Simulation summary

When tetragonal Fe5Pt4Ni (P4/mmm, no. 123) (uniaxially strained by -0.75% along [001]) is calculated with EAM (force field), the energy relative to the unstrained structure is 0.084 meV/atom and the uniaxial normal stress (compression negative) is -0.261 GPa.